Calculated properties

r²SCAN gives osmium ditelluride (Pa-3, cubic) an average second-order on-site IFC of Os atoms of 264 N/m and an average second-order on-site IFC of Te atoms of 213 N/m.
r²SCAN gives TiW (P2₁/m, monoclinic) an average second-order on-site IFC of Ti atoms of 132 N/m and an average second-order on-site IFC of W atoms of 209 N/m.
r2SCAN+rVV10 predicts that PdH₂S₄O₁₄ (P2₁/c, monoclinic) has an average second-order on-site IFC of Pd atoms of 196 N/m, an average second-order on-site IFC of H atoms of 198 N/m, an average second-order on-site IFC of S atoms of 1229 N/m and an average second-order on-site IFC of O atoms of 409 N/m.
r2SCAN+U predicts that Mn₃VO₈ (Cmc2₁, orthorhombic) has an average second-order on-site IFC of Mn atoms of 444 N/m, an average second-order on-site IFC of V atoms of 312 N/m and an average second-order on-site IFC of O atoms of 235 N/m.
r2SCAN+rVV10 predicts that ordered Mg₀.₂Zn₀.₈Te (P3m1, trigonal) has an average second-order on-site IFC of Mg atoms of 95 N/m, an average second-order on-site IFC of Zn atoms of 85 N/m and an average second-order on-site IFC of Te atoms of 116 N/m.
r2SCAN+rVV10 gives UO₂(H₂PO₂)₂·H₂O (P2₁/c, monoclinic) an average second-order on-site IFC of U atoms of 766 N/m, an average second-order on-site IFC of H atoms of 190 N/m, an average second-order on-site IFC of P atoms of 883 N/m and an average second-order on-site IFC of O atoms of 344 N/m.
r2SCAN+rVV10 gives ordered Cs₀.₅Li₀.₅Cl (C2/c, monoclinic) an average second-order on-site IFC of Cs atoms of 27 N/m, an average second-order on-site IFC of Li atoms of 55 N/m and an average second-order on-site IFC of Cl atoms of 46 N/m.
r2SCAN+U gives MnCrSnO₆ (P4₂nm, tetragonal) an average second-order on-site IFC of Mn atoms of 402 N/m, an average second-order on-site IFC of Cr atoms of 374 N/m, an average second-order on-site IFC of Sn atoms of 413 N/m and an average second-order on-site IFC of O atoms of 240 N/m.